{"compound": "cubic CsYbCl3", "system": "+0.8% uniaxial strain along [110]", "method": "SG4", "lowest optical phonon at the zone centre (negative if imaginary) [cm⁻¹]": 41.40, "mean electronic relative permittivity": 2.861, "long-wavelength refractive index (mean over directions)": 1.692}
{"compound": "orthorhombic PdSb2", "space_group": "No. 58", "method": "HSE06 hybrid DFT", "lowest optical phonon at the zone centre (negative if imaginary) [cm⁻¹]": 71.28}
{"compound": "ZrSnC2", "space_group": "P3m1", "method": "PET-OMAD-S (machine-learned potential)", "lowest optical phonon at the zone centre (negative if imaginary) [cm⁻¹]": 101.6}
{"compound": "rhombohedral Sc2AsPO6", "space_group": "No. 160", "method": "DFT (PBEsol)", "lowest optical phonon at the zone centre (negative if imaginary) [cm⁻¹]": 87.31, "mean electronic relative permittivity": 3.954, "long-wavelength refractive index (mean over directions)": 1.988, "birefringence (extraordinary less ordinary index)": -0.137}
{"compound": "HgF", "space_group": "I4/mmm", "system": "at 4 GPa", "method": "r2SCAN+D3(BJ)", "lowest optical phonon at the zone centre (negative if imaginary) [cm⁻¹]": 44.90}
{"compound": "rock-salt BaO", "space_group": "Fm-3m", "system": "+1% biaxial strain in the (001) plane, other dimensions held", "method": "rigid-ion Morse (force field)", "lowest optical phonon at the zone centre (negative if imaginary) [cm⁻¹]": 254.7}
{"compound": "rhombohedral SrPH", "space_group": "No. 160", "method": "PET-OMat-S (machine-learned potential)", "lowest optical phonon at the zone centre (negative if imaginary) [cm⁻¹]": 144.8}
{"compound": "ScAlN2", "space_group": "R3m", "system": "at 3 GPa", "method": "r2SCAN meta-GGA", "lowest optical phonon at the zone centre (negative if imaginary) [cm⁻¹]": 167.0, "mean lattice thermal conductivity at 300 K [W/(m K)]": 85.95, "lattice thermal conductivity across the c axis at 300 K [W/(m K)]": 101.2, "lattice thermal conductivity along the c axis at 300 K [W/(m K)]": 55.39, "mean lattice thermal conductivity at 300 K with a single isotope of each element [W/(m K)]": 86.02}